[ωB97M-V/SMD//B3LYP-D4] first transition state in the aqueous cleavage of the Sn-O bond of Sn(OH)3-OSn(OH)2CH3 (a cluster model of a tin-oxo resist) by HF, 3 further explicit waters, etchant at 1 mol/L, a path on which the metal first binds the new group; at this point: Sn-F forms and H transfer: Sn-O Wiberg bond order (bond to the leaving group) = 0.38, intrinsic atomic orbital charge on the central Sn = 1.97 e, intrinsic atomic orbital charge on the leaving O = -0.84 e, Sn-F Wiberg bond order (forming bond) = 0.04
[ωB97M-V/SMD//B3LYP-D4] the first intermediate in the aqueous cleavage of the Sn-O bond of Sn(OH)3-OSn(OH)3 (a cluster model of SnO2) by H2O2 (keeping its O-O bond), 3 further explicit waters, etchant at 1 mol/L, a path on which the metal first binds the new group; at this point: with the bond whole and a new group other than water on the metal: Sn-O Wiberg bond order (bond to the leaving group) = 0.38
[ωB97M-V/SMD//B3LYP-D4] second transition state in the aqueous cleavage of the Sn-O bond of Sn(OH)3-OGa(OH)2(H2O) (a cluster model of an oxide of In, Ga, Zn or Sn, such as IGZO or ITO) by HF, 3 further explicit waters, etchant at 1 mol/L, a path on which the metal first binds the new group; at this point: Sn-O breaks and H transfer: Sn-O Wiberg bond order (bond to the leaving group) = 0.03, intrinsic atomic orbital charge on the central Sn = 2.01 e, intrinsic atomic orbital charge on the leaving O = -0.92 e
[ωB97M-V/SMD//B3LYP-D4] the intermediate in the aqueous cleavage of the Sn-O bond of Sn(CH3)(OH)2-OSn(OH)2CH3 (a cluster model of a tin-oxo resist) by NH3, 3 further explicit waters, etchant at 1 mol/L, a path on which the metal first binds the new group; at this point: with the bond whole and a new group other than water on the metal: Sn-O Wiberg bond order (bond to the leaving group) = 0.41, intrinsic atomic orbital charge on the central Sn = 1.83 e, intrinsic atomic orbital charge on the leaving O = -0.88 e, Sn-N Wiberg bond order (new bond) = 0.37
[ωB97M-V/SMD//B3LYP-D4] first TS of the aqueous Sn(OH)3-OSn(OH)3 + H3PO4 reaction (Sn-O bond breaking, cluster model of SnO2), 4 further explicit waters, etchant at 1 mol/L, a path on which the metal first binds the new group; at this point: Sn-O forms: Sn-O Wiberg bond order (bond to the leaving group) = 0.52, intrinsic atomic orbital charge on the central Sn = 1.98 e, intrinsic atomic orbital charge on the leaving O = -0.85 e, Sn-O Wiberg bond order (forming bond) = 0.07